gaseous MoH2, name: molybdenum dihydride by binary-encounter-Bethe (BEB) theory on Hartree-Fock orbitals with an ωB97M-V threshold (remark: not checked against measurements; Hartree-Fock's electronic state may differ from DFT's) → 70 eV total electron ionisation (EI) cross-section 6.74 Å², 100 eV total electron ionisation (EI) cross-section 6.37 Å², 200 eV total electron ionisation (EI) cross-section 4.91 Å², 500 eV total electron ionisation (EI) cross-section 2.84 Å², 1000 eV total electron ionisation (EI) cross-section 1.72 Å²
monoclinic hafnium oxide, Mg at the Hf position (Mg_Hf), charge -1, spin 1/2, about C1 symmetry, nucleus: O with 3 Hf at 2.03 to 2.16 Å, 2.82 Å from the atom with the most spin by r2SCAN on HSE06 geometries (remark: this charge is never the stable one) → eQV_zz/h at the ¹⁷O nucleus -1.11 MHz, local spin population from Voronoi analysis 0.049 electrons
regular Ge-Ge bond near the Ge(001)/GeO2 interface (nitrided GeO2), 1.1 Å into the Ge from interface 2, total charge 0, reaction: Ge-Ge + H2 → Ge-H + H-Ge by r2SCAN+rVV10 + transition-state theory with a kT/h prefactor (remark: one path at one site in one model; not checked against measurements) → log10(k_forward [s⁻¹]), ZPE included, at 125 °C -18.6, log10(k_forward [s⁻¹]), ZPE included, at 400 °C -5.5, log10 of the backward rate constant in s⁻¹, including ZPE correction, at 125 °C -8.0, log10 of the backward rate constant in s⁻¹, including ZPE correction, at 400 °C 0.8
corundum (alumina), C in an interstitial position (C_i), charge +3, spin 1/2, about C1 symmetry, nucleus: Al with 6 O at 1.75 to 2.17 Å, 2.43 Å from the atom with the most spin by r2SCAN on HSE06 geometries (remark: a lower, rearranged state exists; the isotropic part lacks core polarization) → a_iso(²⁷Al) 17.0 MHz, axial hyperfine coupling constant b of ²⁷Al with A∥ = a + 2b 1.38 MHz
dried a-SiO2 with strained, exposed Si atoms and 1.4 free OH groups per nm², N atom (bonded to 3 C; one of 2 alike) of intact adsorbed 1,3-dimethylimidazol-2-ylidene, surface coverage 0.69 nm⁻² by HSE06 ΔSCF on r2SCAN+rVV10 geometries (remark: not checked against measurements; one small patch, and a learned potential made the glass; the surface is metastable, as it has a lower form) → core-level N 1s binding-energy shift (relative to N bonded to 3 C in gaseous IMe) 1.73 eV
H3PO4-aided aqueous reaction of water with the SiO2 model cluster Si(OH)3-OSi(OH)F2 that breaks the Si–O bond, 3 additional explicit water molecules, 1 M etchant, associative mechanism by ωB97M-V/C-PCM//B3LYP-D4 (remark: this method missed its lab check; the change with temperature is unreliable) → log10 of the reaction rate per bond in 1/s from the Eyring equation at 80 °C with 1 M etchant -0.4, log10 of the reaction rate per bond in 1/s from the Eyring equation at 160 °C with 1 M etchant -0.3
an interstitial O2 molecule in amorphous In-Ga-Zn oxide (In:Ga:Zn = 1:3:6), at a site beside a void where it rests at charge 0 as a triplet O2 molecule, with O bonded to no metal, and O bonded to Zn at 2.43 Å, Fermi level at the conduction band minimum, against O2 gas by DD-PBE0 (remark: a learned potential made the glass; not checked against measurements, and a related check on crystals missed; without dispersion; one site in one model) → defect formation energy, q = 0 1.07 eV, defect formation energy, q = -1 0.03 eV, defect formation energy, q = -2 -0.84 eV
Zr substituting for Mo adjacent to V_Se in free-standing monolayer 2H-MoSe2 by hybrid DFT (HSE06) (remark: a lower bound, as the guest's own compounds aren't counted; not checked against measurements) → defect formation energy in the neutral charge state, Mo-rich limit, hcp Zr reference 0.74 eV, defect formation energy in the neutral charge state, Se-rich limit, hcp Zr reference -0.42 eV
copper (space group Fm-3m), Pd substituting for Cu at the unstable stacking fault for 1/6[11-2] slip on (111) by DFT (r2SCAN) → Bader charge of Pd at the site nearest the fault plane -0.41 e, distance between palladium and its closest atom, for Pd on the site nearest the fault plane 2.524 Å, palladium Bader net charge away from the fault (bulk-like site) -0.41 e, nearest-neighbor distance of Pd far from the fault 2.567 Å, relaxation volume far from the fault 4.1 Å3
antipolar orthorhombic (Pbca) HfO2 with Al on 3.12% of the cation sites, Gd on 3.12% of the cation sites and compensating vacancies on 1.56% of the O sites, stress-free, one quasi-random Hf30AlGdO63 cell by HSE06 on r2SCAN+rVV10 geometries (remark: not checked against measurements; 4f levels left out) → highest occupied energy level vs. that of the polar Pca2_1 polymorph, aligned on the anions -0.12 eV, lowest unoccupied level relative to that of the polar Pca21 phase, aligned at the anions 0.29 eV
cubic yttrium oxide, vacancy-assisted diffusion of substitutional C on O sites, path: the lowest for long-range travel, charge 0 by DFT (r2SCAN) (remark: a rival form or path lies close; not checked against measurements) → migration volume ΔV_m = ∂E_m/∂P 9.4 Å3, rate of change of the diffusion barrier with equibiaxial tensile strain in the (001) plane, lowest value over orientations -204 meV/%, rate of change of the diffusion barrier with equibiaxial tensile strain in the (001) plane, highest value over orientations 13 meV/%, minimum strain derivative of the migration barrier over orientations, uniaxial stress along [110] (tensile strain positive) -95 meV/%, upper limit over orientations of the slope of hopping barrier versus tensile strain, uniaxial loading along [110] 16 meV/%
the gas-phase reaction RuCl3 + SiH4 → RuHCl2 + SiH3Cl by ωB97M(2)//PBE0-D3(BJ) (remark: not checked against measurements) → heat of reaction at 298 K (ΔH, negative if exothermic) -59.7 kJ mol⁻¹
2H-MoSe2:As (P63/mmc, [As] = 6.7×10²⁰ cm⁻³, 2.08% of Se sites), layered bulk, neutral dopants in a periodic supercell, undoped r2SCAN+rVV10 lattice parameters, without SOC by LAK on r2SCAN+rVV10 geometries (remark: not checked against measurements) → valence band maximum minus Fermi energy for the pristine crystal with an equal number of holes in the rigid-band picture 0.292 eV, DOS at the Fermi level in the rigid-band approximation (undoped host, same hole density) 3.9e+21 per eV per cm³
an adatom of F on free-standing monolayer SnS (puckered) by rev-vdW-DF2 (remark: not checked against measurements) → ΔH_f(q = 0) vs F2 gas -2.32 eV
SnO2 (P42/mnm) with F on 1.56% of the O sites (8.6×10²⁰ cm⁻³), periodic array of neutral dopants, at the undoped r2SCAN lattice, no spin-orbit coupling by HSE06 on r2SCAN geometries (remark: not checked against measurements) → VBM energy of the doped crystal relative to the pristine VBM, after alignment at the host cores -0.031 eV, band-unfolding weight of the VBM state 97 %, F character of the VBM 0.1 %, host-core-aligned shift of the conduction band minimum (CBM) with doping -0.163 eV, unfolded weight at the conduction band edge E_c 99 %, fluorine character of the conduction band edge 0.4 %
Lu-doped wurtzite Ga0.75Sc0.25N with Lu on 12.5% of cation sites, zero stress, one Ga30Sc12Lu6N48 special quasirandom structure (SQS) by r2SCAN+rVV10 → average QTAIM atomic charge of Ga 1.63 e, average QTAIM atomic charge of Lu 1.95 e, average QTAIM atomic charge of Sc 1.89 e, average QTAIM atomic charge of N -1.74 e
a stack of WS2, MoS2 and WS2 (bottom to top) in AbA BaB AbA stacking, sites lettered from the bottom, anions in capitals, strained to a common lattice by rev-vdW-DF2 with spin-orbit coupling (remark: not checked against measurements) → layer 2 contribution to the CBM (layers counted from the bottom) 56 %, layer 3 contribution to the CBM (layers counted from the bottom) 22 %
(2×1)-reconstructed Si(100) carrying one H on every dimer atom, etch step (*Si)2(*SiH)Si(OH) + H2O(g) + H2O(g) → (*Si)(*SiH)Si(OH)2 + *SiH + H2O(g) (H2O breaking the Si-Si back bond, with a second H2O as the proton's relay), 1.18 nm² slab cell by r2SCAN+rVV10 → zero-point energy contribution to the activation energy from the adsorbed state -0.11 eV, ZPVE correction to the saddle-point energy relative to isolated reactants 0.06 eV, ZPE correction to the co-adsorption energy of the two molecules in the pre-reaction state 0.17 eV, zero-point contribution to the reaction energy with reactants and products both at infinite separation 0.02 eV
Ti solute atom at the Σ3 (112) symmetric tilt grain boundary about [1-10] in fcc Rh, substitutional at the most compressed Rh site, one solute per 0.71 nm² by DFT (r2SCAN) (remark: this method missed its lab check) → energy of the segregated solute minus that of the solute on a substitutional site in bulk Rh 0.11 eV
the midpoint of the slip by 1/3[1-100] on (0001) in a random hcp Ru0.917Ta0.083 alloy, without segregation by DFT (r2SCAN) (remark: not checked against measurements) → γ-surface energy 838 mJ/m²
CH3N(C)CH2* → CH3NC* + CH2* on Mo(110) by RPBE//rev-vdW-DF2 → activation barrier relative to the adsorbed reactant 0.60 eV
amorphous HfO2 between TaN(001) electrodes, Ta atom (bonded to 5 N at 2.16 to 2.30 Å, 1 O at 2.20 Å and 2 Ta at 2.71 to 2.80 Å; in the electrode's outer plane) in a stack by LAK ΔSCF on r2SCAN geometries (remark: atoms' shifts narrowly missed their lab check; one small model of the interface) → Ta 4f BE shift vs. TaF5(g) (solid from E_F, gas from E_vac) -11.82 eV, Ta 4f core-level shift relative to the mean binding energy inside the electrode -0.16 eV
β-Si3N4(0001) with 6.0 NH2 and 6.0 NH per nm², etch step (*N)2(*NH)SiBr + HF(g) + H2O(g) → (*N)2(*NH)SiF + HBr(g) + H2O(g) (HF replacing Br, with H2O as the proton's relay), 1.50 nm² cell by HSE06-D3(BJ)//r2SCAN+rVV10 with a CCSD(T) cluster correction (remark: not checked against measurements) → co-adsorption energy of the two reactant molecules (negative if bound) -1.05 eV, ΔE (separated reactants → separated products) -0.50 eV, energy of the adsorbed products relative to the separated reactants -1.16 eV, total desorption energy of the two gaseous products 0.66 eV
Al(C2H5)3 on Al-terminated RuAl(100) with 15.8 O atoms per nm² preadsorbed, slab cell with a surface area of 1.07 nm² by rev-vdW-DF2 (remark: the surface itself rearranges; an adsorbed state may be short-lived; it may split as it lands; may include a further rebuilding of the surface) → minimum Al-Al bond length between adsorbate and surface 2.73 Å, shortest C–Al bond length between adsorbate and surface 2.18 Å, longest Al–C bond in the adsorbed species 2.22 Å, longest C-C bond length in the adsorbate 1.57 Å